{"formula": "bare Ge(100), with buckled dimers (p(2×2))", "case": "surface Ge atom (bonded to 3 Ge, and to N of the adsorbate; 0.5 Å below the adsorbate-free surface's top heavy atom; one of 2 alike) beside the adsorbed product of the step Hf(NMe2)4 → Hf(NMe2)3* + NMe2*, coverage 0.78 per nm²", "xc": "r²SCAN ΔSCF on r²SCAN+rVV10 geometries", "remark": "its lab check passed, but had no case like this; a 3p hole stands in for the 3d one; the product may have lower forms", "germanium 3d5/2 ionisation energy referred to the adsorbate-free surface's vacuum level after calibration against a single measured line [eV]": 33.88, "XPS chemical shift of Ge 3d5/2 from the substrate component [eV]": 0.08, "initial-state contribution to the substrate-referenced germanium 3d5/2 binding-energy shift [eV]": -0.07, "Ge 3d5/2 final-state shift vs. the substrate line [eV]": 0.15}